DFT results

* defect-free O site near the interface of SiO₂ on the Si(110) substrate, 0.6 Å into the amorphous SiO2 from interface 2, total charge +1, reaction: H in a bond of the channel → H on the interface's O: HSE06 + transition-state theory with a kT/h prefactor (remark: one path at one site in one model; may include a change elsewhere in the stack; not checked against measurements) log10 kf (kf in s⁻¹, ZPE-corrected) at 125 °C -3.3, log10 kf (kf in s⁻¹, ZPE-corrected) at 400 °C 3.6, log10 of the ZPE-corrected reverse rate constant in s⁻¹ at 125 °C -1.0, log10 of the ZPE-corrected reverse rate constant in s⁻¹ at 400 °C 4.9
* trivalent Si center back-bonded to two Si atoms and one O atom near the Si(001)/HfSiO₄ interface, 0.7 Å into the Si from interface 1, the upper (001) face of Si against HfSiO4, total charge 0, reaction: Si• + HF → Si-F + H: r2SCAN + transition-state theory with a kT/h prefactor (remark: one path at one site in one model; the released atom ends up bonded, not free; not checked against measurements) log10 kf (kf in s⁻¹, ZPE-corrected) at 125 °C 2.3, log10 kf (kf in s⁻¹, ZPE-corrected) at 400 °C 6.9, log10 of the ZPE-corrected reverse rate constant in s⁻¹ at 125 °C -10.0, log10 of the ZPE-corrected reverse rate constant in s⁻¹ at 400 °C -0.4
* C_2O≡Si• center near the SiO₂/3C-SiC(001) interface, 0.8 Å into the 3C-SiC from interface 1, total charge 0, reaction: Si• + HF → Si-F + H: r2SCAN+rVV10 + transition-state theory with a kT/h prefactor (remark: one path at one site in one model; the released atom ends up bonded, not free; not checked against measurements) log10 kf (kf in s⁻¹, ZPE-corrected) at 125 °C -4.9, log10 kf (kf in s⁻¹, ZPE-corrected) at 400 °C 2.6